{"formula": "trigonal B2CaO6Zn2", "sg": "P-3, no. 147", "xc": "r²SCAN+rVV10", "ΔEf [eV atom⁻¹]": -2.38}
{"formula": "tetragonal In4SbSe3", "sg": "I4/mmm, no. 139", "xc": "r²SCAN+rVV10", "ΔEf [eV atom⁻¹]": -0.48}
{"formula": "triclinic As8Ga9N", "sg": "P1, no. 1", "xc": "r²SCAN", "ΔEf [eV atom⁻¹]": -0.39}
{"formula": "tetragonal InIr2Y5", "sg": "I4/mcm, no. 140", "xc": "r²SCAN", "ΔEf [eV atom⁻¹]": -0.74}
{"formula": "tetragonal As2HfMnO8", "sg": "I-4m2, no. 119", "xc": "r²SCAN+U", "ΔEf [eV atom⁻¹]": -2.20}
{"formula": "tetragonal Ba2ClCrO3", "sg": "P4/nmm, no. 129", "xc": "r²SCAN+U", "ΔEf [eV atom⁻¹]": -2.77}
{"formula": "monoclinic Cl3CoLi", "sg": "P2_1/m, no. 11", "xc": "r²SCAN+U+rVV10", "ΔEf [eV atom⁻¹]": -1.40}
{"formula": "BaRh2In9", "sg": "P6/mmm", "xc": "r²SCAN", "ΔEf [eV atom⁻¹]": -0.46}